Task: estimate the DFT (r2SCAN) result for tetragonal yttrium gold antimonide (YAuSb$_{2}$) (#129).
Answer: ω$_{p}$ 4.78 eV, root-mean-square Fermi velocity 8.05 ×10⁵ m/s, electrical resistivity times electron MFP 20.1 ×10⁻¹⁶ Ω m², smallest principal plasma frequency 2.73 eV, ω$_{p}$,max 5.53 eV and resistivity–mean free path product along the best axis 16.2 ×10⁻¹⁶ Ω m²

Q: What does DFT (r2SCAN) give for monoclinic Sc$_{2}$Zr$_{4}$Ge$_{3}$C$_{3}$ (#15)?
A: The ω$_{p}$ is 2.84 eV, the root-mean-square Fermi velocity is 4.48 ×10⁵ m/s, the electrical resistivity times electron MFP is 28.0 ×10⁻¹⁶ Ω m², the smallest principal plasma frequency is 1.70 eV, the ω$_{p}$,max is 3.29 eV and the resistivity–mean free path product along the best axis is 21.3 ×10⁻¹⁶ Ω m².

Task: estimate the DFT (r2SCAN) result for orthorhombic cerium beryllium hydride (CeBeH$_{5}$) (#44).
Answer: ω$_{p}$ 1.20 eV, root-mean-square Fermi velocity 2.40 ×10⁵ m/s, electrical resistivity times electron MFP 125 ×10⁻¹⁶ Ω m², smallest principal plasma frequency 1.08 eV, ω$_{p}$,max 1.30 eV and resistivity–mean free path product along the best axis 109 ×10⁻¹⁶ Ω m²

Q: What does r²SCAN+rVV10 give for Cs3In2Bi3 (Cmcm)?
A: The ω$_{p}$ is 0.27 eV, the root-mean-square Fermi velocity is 2.48 ×10⁵ m/s, the smallest principal plasma frequency is 0.16 eV and the ω$_{p}$,max is 0.37 eV.